Calculated properties

[r²SCAN+D4] B2 HfCo in Pm-3m: spin moment of Hf = 0.18 μB, spin moment of Co = 1.43 μB
[HSE06+D3] C15 HfZn₂: spin moment of Hf = 0.62 μB
[r²SCANh] C14 Laves phase HfMn₂: spin moment of Hf = 0.33 μB, spin moment of Mn = 3.88 μB
[r²SCAN0] C15 HfCo2 in Fd-3m: spin moment of Hf = 0.50 μB, spin moment of Co = 2.12 μB